Q: What does r²SCAN give for Na3Ba3Sb2Bi [P-62m]?
A: The formation energy per atom is -1.03 eV per atom.

Q: What does PET-OMat-S (machine-learned potential) give for Co7Fe2Mn5 [P4/mmm]?
A: The formation energy per atom is -0.06 eV per atom.

Task: estimate the DFT-LDA result for Au3MoTe4 [P-43m] (remark: doubtful: it includes the strain energy of another functional's geometry).
Answer: formation energy per atom 0.02 eV per atom

Q: What does HSE give for GaAlB2As4 [P1]?
A: The formation energy per atom is -0.10 eV per atom.

Q: What does GGA-PBEsol give for Al2C2CrNb3 [P3m1]?
A: The formation energy per atom is -0.46 eV per atom.

Q: What does GGA-PBEsol give for NbO12P6 [R-3]?
A: The formation energy per atom is -1.82 eV per atom.

Q: What does SevenNet-l3i5 (machine-learned potential) give for Br3CsIn [R-3]?
A: The formation energy per atom is -1.33 eV per atom.

Q: What does optB86b-vdW give for CdBeZn2S4 [I-42m] (remark: doubtful: it includes the strain energy of another functional's geometry)?
A: The formation energy per atom is -0.93 eV per atom.

Q: What does GGA-PBEsol give for Ag2ErLaSi2 [P-3m1]?
A: The formation energy per atom is -0.59 eV per atom.

Q: What does r²SCAN give for AlCoGaSc [Cmc21]?
A: The formation energy per atom is -0.53 eV per atom.

Task: estimate the OFR2 result for Au2MnSn [Fm-3m].
Answer: formation energy per atom -0.03 eV per atom

Q: What does PET-OMAD-S (machine-learned potential) give for Ag7Cu [Pmmm]?
A: The formation energy per atom is 0.04 eV per atom.

Task: estimate the HSE result for La2MgO6Si [R-3].
Answer: formation energy per atom -3.33 eV per atom

Q: What does N12 give for CuO2Pb [Cmmm]?
A: The formation energy per atom is -0.65 eV per atom.

Task: estimate the r²SCAN result for ScAgSi [P-62m].
Answer: formation energy per atom -0.58 eV per atom

Task: estimate the HSE result for infinite-layer LaNiO2 (remark: doubtful).
Answer: formation energy per atom -2.44 eV per atom

Q: What does PET-OMat-S (machine-learned potential) give for GeNSc6Sn [F-43m]?
A: The formation energy per atom is -0.82 eV per atom.

Task: estimate the GGA-PBEsol result for AlTiV [I4mm].
Answer: formation energy per atom -0.17 eV per atom

Task: estimate the GGA-PBEsol result for GaNiSc2 [P4/mmm].
Answer: formation energy per atom -0.58 eV per atom

Task: estimate the r²SCAN result for Cu7Fe [Fm-3m] (remark: not the ground state).
Answer: formation energy per atom 0.12 eV per atom

Task: estimate the HSE06+D3(BJ) result for Ga2P2Se3Te3 [P2/m].
Answer: formation energy per atom -0.10 eV per atom

Q: What does PET-OMat-S (machine-learned potential) give for ordered PuAs0.75P0.25 [Pm-3m]?
A: The formation energy per atom is -1.16 eV per atom.

Task: estimate the AM05 result for CeInLi2 [Fm-3m].
Answer: formation energy per atom -0.14 eV per atom

Task: estimate the RPA@r2SCAN result for B3InN2P2 [Pmm2].
Answer: formation energy per atom 0.06 eV per atom

Task: estimate the SevenNet-l3i5 (machine-learned potential) result for Mg2Rh2Ga3 [C2/m] (remark: doubtful: it relaxed to a cell whose proportions differ from the given one's by over 8%).
Answer: formation energy per atom -0.57 eV per atom

Task: estimate the PET-OMat-S (machine-learned potential) result for Ir2Rh4Al3Ge3 [Pmmm].
Answer: formation energy per atom -0.60 eV per atom

Task: estimate the r²SCAN result for ordered Ge0.875Si0.125 [P-4m2].
Answer: formation energy per atom 0.01 eV per atom

Q: What does GGA-PBEsol give for a 2D slab of HfS6Sn2?
A: The formation energy per atom is -0.77 eV per atom.

Task: estimate the r2SCAN-L result for MoNbSe4 [P-3m1] (remark: doubtful: it includes the strain energy of another functional's geometry).
Answer: formation energy per atom -0.82 eV per atom

Task: estimate the DFT-LDA result for LiNaBi2Te4 [P2/m] (remark: doubtful: it includes the strain energy of another functional's geometry).
Answer: formation energy per atom -0.50 eV per atom

Task: estimate the r2SCAN+D3(BJ) result for ordered GaTe0.125Se0.5S0.375 [P3m1].
Answer: formation energy per atom -0.67 eV per atom

Task: estimate the DFT-LDA result for Ag8Zr [I4/mmm].
Answer: formation energy per atom 0.03 eV per atom